Simulation summary

When CO adlayer on the Ir(100) surface (periodic surface cell of 1.19 square nanometres) is calculated with RPBE//rev-vdW-DF2, the ΔE<sub>ads</sub> per adsorbate (mean, 13.4 nm^-2, negative = exothermic) is -1.31 eV.